- Ba₃ScGa₂O₈ (#12): r2SCAN n-type DOS effective mass 3.2 m_0, electron effective density of states (Nc) at 300 K 1.4e+20 cm⁻³, energy offset of the next same-spin conduction band 3.97 eV, exchange splitting between the conduction band minima of the two spin channels 3.19 eV, m_h* 2.2 m_0, m*_DOS,h 3.3 m_0
- Ca₂PbSe₃ (#71): r2SCAN+rVV10 n-type DOS effective mass 0.80 m_0, electron effective density of states (Nc) at 300 K 1.8e+19 cm⁻³, energy separation between the two lowest conduction bands 0.47 eV, m_h* 0.40 m_0, m*_DOS,h 1.6 m_0, 300 K effective density of valence-band states N_V 5.1e+19 cm⁻³
- Li₃(SO₃)(OH) (#11): r2SCAN+rVV10 n-type DOS effective mass 2.3 m_0, electron effective density of states (Nc) at 300 K 8.9e+19 cm⁻³, energy separation between the two lowest conduction bands 0.27 eV, m_h* 3.6 m_0, m*_DOS,h 5.2 m_0, 300 K effective density of valence-band states N_V 2.9e+20 cm⁻³
- K₂Li₃FeO₄ (#14): r2SCAN+U n-type DOS effective mass 28 m_0, electron effective density of states (Nc) at 300 K 3.6e+21 cm⁻³, energy offset of the next same-spin conduction band 0.00 eV, m_h* 5.0 m_0, m*_DOS,h 8.9 m_0, 300 K effective density of valence-band states N_V 6.6e+20 cm⁻³
- SbICl₄ (#1): r2SCAN+rVV10 n-type DOS effective mass 2.5 m_0, electron effective density of states (Nc) at 300 K 1e+20 cm⁻³, energy separation between the two lowest conduction bands 2.93 eV, m_h* 0.48 m_0, m*_DOS,h 4.6 m_0, 300 K effective density of valence-band states N_V 2.5e+20 cm⁻³
- Sr₂VN₃ (#63): r2SCAN n-type DOS effective mass 1.0 m_0, electron effective density of states (Nc) at 300 K 2.6e+19 cm⁻³, energy separation between the two lowest conduction bands 0.85 eV, m_h* 2.3 m_0, m*_DOS,h 8.1 m_0, 300 K effective density of valence-band states N_V 5.7e+20 cm⁻³
- NaAgIrF₆ (#163): r2SCAN n-type DOS effective mass 8.0 m_0, electron effective density of states (Nc) at 300 K 5.7e+20 cm⁻³, energy offset of the next same-spin conduction band 0.00 eV, exchange splitting between the conduction band minima of the two spin channels 2.33 eV, m_h* 2.6 m_0, m*_DOS,h 1.8 m_0
- ilmenite-type NaMgCl₃: r2SCAN n-type DOS effective mass 0.39 m_0, electron effective density of states (Nc) at 300 K 6.1e+18 cm⁻³, energy separation between the two lowest conduction bands 1.86 eV, m_h* 6.2 m_0, m*_DOS,h 16 m_0, 300 K effective density of valence-band states N_V 1.6e+21 cm⁻³
- K₅ThF₉ (#36): r2SCAN n-type DOS effective mass 0.60 m_0, electron effective density of states (Nc) at 300 K 1.2e+19 cm⁻³, energy separation between the two lowest conduction bands 0.30 eV, m*_DOS,h 29 m_0, 300 K effective density of valence-band states N_V 3.8e+21 cm⁻³, energy separation between the two highest valence bands 0.00 eV
- Cs₂LiAlCl₆ (#164): r2SCAN+rVV10 n-type DOS effective mass 0.66 m_0, electron effective density of states (Nc) at 300 K 1.3e+19 cm⁻³, energy separation between the two lowest conduction bands 1.58 eV, m_h* 2.6 m_0, m*_DOS,h 2.3 m_0, 300 K effective density of valence-band states N_V 8.8e+19 cm⁻³
- luzonite-type In₀.₇₅Ga₀.₂₅As (#215): r2SCAN+rVV10 n-type DOS effective mass 0.022 m_0, electron effective density of states (Nc) at 300 K 8.3e+16 cm⁻³, energy separation between the two lowest conduction bands 1.44 eV, m_h* 0.45 m_0, m*_DOS,h 1.5 m_0, 300 K effective density of valence-band states N_V 4.6e+19 cm⁻³
- CsGeIBr₂ (#123): r2SCAN+rVV10 n-type DOS effective mass 0.32 m_0, electron effective density of states (Nc) at 300 K 4.6e+18 cm⁻³, energy separation between the two lowest conduction bands 0.15 eV, m_h* 0.055 m_0, m*_DOS,h 0.052 m_0, 300 K effective density of valence-band states N_V 3e+17 cm⁻³
- Tl₂SeCl₂F₄ (#139): r2SCAN n-type DOS effective mass 6.4 m_0, electron effective density of states (Nc) at 300 K 4e+20 cm⁻³, energy separation between the two lowest conduction bands 1.45 eV, m_h* 2.0 m_0, m*_DOS,h 4.9 m_0, 300 K effective density of valence-band states N_V 2.7e+20 cm⁻³
- HgSnS (#156): r2SCAN+rVV10 n-type DOS effective mass 0.81 m_0, electron effective density of states (Nc) at 300 K 1.8e+19 cm⁻³, energy separation between the two lowest conduction bands 1.67 eV, m_h* 0.38 m_0, m*_DOS,h 1.9 m_0, 300 K effective density of valence-band states N_V 6.3e+19 cm⁻³
- C₁₃H₁₈Cl₂FeN₄O (#1): r2SCAN+rVV10 n-type DOS effective mass 10 m_0, electron effective density of states (Nc) at 300 K 7.9e+20 cm⁻³, energy offset of the next same-spin conduction band 0.08 eV, exchange splitting between the conduction band minima of the two spin channels 0.35 eV, m*_DOS,h 13 m_0, 300 K effective density of valence-band states N_V 1.1e+21 cm⁻³
- Ag2PdF4 (I4/mmm): r2SCAN n-type DOS effective mass 0.83 m_0, electron effective density of states (Nc) at 300 K 1.9e+19 cm⁻³, energy separation between the two lowest conduction bands 0.38 eV, m_h* 3.5 m_0, m*_DOS,h 6.1 m_0, 300 K effective density of valence-band states N_V 3.8e+20 cm⁻³
- LiPbCeBr₆ (#163): r2SCAN+U n-type DOS effective mass 20 m_0, electron effective density of states (Nc) at 300 K 2.2e+21 cm⁻³, energy offset of the next same-spin conduction band 0.00 eV, exchange splitting between the conduction band minima of the two spin channels 0.78 eV, m*_DOS,h 25 m_0, 300 K effective density of valence-band states N_V 3.2e+21 cm⁻³
- TiSn(PO₄)₂ (#11): r2SCAN n-type DOS effective mass 7.9 m_0, electron effective density of states (Nc) at 300 K 5.6e+20 cm⁻³, energy separation between the two lowest conduction bands 0.00 eV, m_h* 4.3 m_0, m*_DOS,h 6.6 m_0, 300 K effective density of valence-band states N_V 4.2e+20 cm⁻³
- C7H6N4O2 (P21/c): r2SCAN+rVV10 n-type DOS effective mass 2.1 m_0, electron effective density of states (Nc) at 300 K 7.6e+19 cm⁻³, energy separation between the two lowest conduction bands 0.00 eV, m_h* 3.4 m_0, m*_DOS,h 3.2 m_0, 300 K effective density of valence-band states N_V 1.4e+20 cm⁻³
- C₁₃H₁₃N₃O₃ (#2): r2SCAN+rVV10 n-type DOS effective mass 12 m_0, electron effective density of states (Nc) at 300 K 1.1e+21 cm⁻³, energy separation between the two lowest conduction bands 0.00 eV, m_h* 1.5 m_0, m*_DOS,h 3.1 m_0, 300 K effective density of valence-band states N_V 1.4e+20 cm⁻³
- Cd3BeTe4 (P-43m): r2SCAN+rVV10 n-type DOS effective mass 0.13 m_0, electron effective density of states (Nc) at 300 K 1.2e+18 cm⁻³, energy separation between the two lowest conduction bands 0.80 eV, m_h* 0.75 m_0, m*_DOS,h 2.7 m_0, 300 K effective density of valence-band states N_V 1.1e+20 cm⁻³
- SrCaTiO₄ (#107): r2SCAN n-type DOS effective mass 1.9 m_0, electron effective density of states (Nc) at 300 K 6.7e+19 cm⁻³, energy separation between the two lowest conduction bands 0.76 eV, m_h* 1.6 m_0, m*_DOS,h 3.4 m_0, 300 K effective density of valence-band states N_V 1.6e+20 cm⁻³
- CaPb2(BO3)2 (C2/m): r2SCAN n-type DOS effective mass 0.51 m_0, electron effective density of states (Nc) at 300 K 9.1e+18 cm⁻³, energy separation between the two lowest conduction bands 1.50 eV, m_h* 1.6 m_0, m*_DOS,h 7.2 m_0, 300 K effective density of valence-band states N_V 4.9e+20 cm⁻³
- LiBO2 (I-42d): r2SCAN n-type DOS effective mass 0.54 m_0, electron effective density of states (Nc) at 300 K 9.9e+18 cm⁻³, energy separation between the two lowest conduction bands 0.94 eV, m_h* 1.9 m_0, m*_DOS,h 4.7 m_0, 300 K effective density of valence-band states N_V 2.5e+20 cm⁻³